Computed values

formula  space group  system  functional  remark  result
Ga2IrO6  C2, No. 5  -  DFT-HSE06  -  largest local moment 1.12 μB; magnetisation μ0M 0.00 T; ferromagnetic stabilization energy relative to the lowest competing magnetic order -41 meV per magnetic atom
ZrAs2Se5  P-1, No. 2  -  r2SCAN+rVV10  -  calculated density 5.03 g/cm^3; formation energy with respect to competing phases 17 meV/atom
ZrNO4  P2_1/m, No. 11  -  r2SCAN+rVV10  -  E_form -1.90 eV per atom
Cs2RbK6P3  P-3m1  (0001) surface  DFT-r2SCAN  -  E_surf 0.10 J/m²
TiRuOsO6  P42nm  -  r2SCAN+U  -  magnetization M 0.00 Bohr magnetons per atom
Co2Pd3Ge3  P63/mcm  -  DFT-r2SCAN  -  magnetization M 0.18 Bohr magnetons per atom
Cu3PdO4  Fmmm, No. 69  -  r2SCAN+U  -  largest local moment 0.67 μB; magnetisation μ0M 0.00 T; ferromagnetic stabilization energy relative to the lowest competing magnetic order -24.1 meV per magnetic atom
BaB3C2N  C2/c, No. 15  -  DFT-r2SCAN  -  E_form -0.65 eV per atom
LiCr5Si8O24  C2, No. 5  -  r2SCAN+U+rVV10  -  mean atomic volume 10.6 A^3/atom
Sr3AsP  R3c, No. 161  -  DFT-r2SCAN  -  bulk modulus B0 35 GPa
ZrV2O5  Cc, No. 9  -  r2SCAN+U  -  mean atomic volume 10.9 A^3/atom
YCoMnF7  P2_12_12_1, No. 19  -  r2SCAN+U  -  largest local moment 4.23 μB; magnetisation μ0M 0.00 T; ferromagnetic stabilization energy relative to the lowest competing magnetic order -12 meV per magnetic atom
Ni2Cr2Se5  C2/m, No. 12  -  r2SCAN+rVV10  the magnetic order is undecided  magnetization M 0.17 Bohr magnetons per atom
Ca2VO4  Cmce, No. 64  -  r2SCAN+U  -  E_form -3.04 eV per atom
N2S3Cl  C2/m, No. 12  -  r2SCAN+rVV10  -  calculated density 2.36 g/cm^3; formation energy with respect to competing phases 361 meV/atom; cohesive energy per atom 3.08 eV per atom
H2Si6CO11  Cm, No. 8  -  r2SCAN+rVV10  -  mean atomic volume 16.6 A^3/atom